O vacancy with added H near the amorphous Al2O3/amorphous InGaZnO4 interface, distance from interface 1 into the amorphous InGaZnO4: 0.2 Å; r²SCAN (remark: one site in one model; one charge is only metastable; the glass itself may hold the carrier; the passivant doesn't stay bonded at the defect; its depth differs with its charge; the same calculation in HSE06 missed its lab check); transition level above valence band of amorphous InGaZnO4 (+3/+1): 1.65 eV
an O vacancy near the interface of amorphous SiO2 on amorphous InGaZnO4 (model 2), 0.5 Å into the amorphous SiO2 from interface 2; r²SCAN (remark: one site in one model; one charge is only metastable; includes a wider rearrangement of the stack; the same calculation in HSE06 missed its lab check); transition level above valence band of amorphous InGaZnO4 (+2/+1): 2.24 eV; transition level above valence band of amorphous InGaZnO4 (+2/0): 1.76 eV